Computed values

| compound | space group | case | theory | remark | electron affinity [eV] |
|---|---|---|---|---|---|
| Bi$_{5}$SbSe$_{3}$Te$_{6}$ | - | neutral tellurium monovacancy (site 5 of 6) in a sheet, calculated in a cell of 30 atoms | HSE | doubtful | 4.51 |
| Pb$_{3}$SeTe$_{2}$(010) surface | C2/c, monoclinic | thickness t = 6.7 Å | mBEEF | - | 4.54 |
| KNaZnO$_{2}$(001) surface | C2/c, monoclinic | thickness t = 8.9 Å | HSE12 | - | 1.39 |
| GaF$_{3}$ | - | slab cut parallel to the (10$\bar{1}$0) plane, ca. 7 Å thick, outermost fluorine exchanged for hydrogen | HSE | - | 2.80 |
| Ca2MgO3 | Immm | (001) surface, 14.6 Å film | r2SCAN+D4 | - | 0.97 |
| RbLiSnF$_{6}$(11$\bar{2}$0) surface | P312, trigonal | thickness t = 10.8 Å | HSE12 | - | 3.48 |
| CdPo(110) surface | F$\bar{4}$3m, cubic | thickness t = 11.8 Å | r²SCAN | - | 4.16 |
| FeCr2Se4 | C2/m | (010) surface, 3.6 Å film | HSE | doubtful | 5.09 |
| ScIn2N3 | Immm | (010) surface, 9.3 Å film | LDA | - | 3.80 |
| Pb4CdS5 | I4/m | (001) surface, 8.8 Å film | HSE | - | 3.13 |
| Cs2RbI3 | Immm | (100) surface, 8.0 Å film | GGA-PBEsol | - | 1.74 |
| Rb$_{2}$TeO$_{2}$F$_{4}$(110) surface | C2/m, monoclinic | thickness t = 10.4 Å | HISS | - | 1.45 |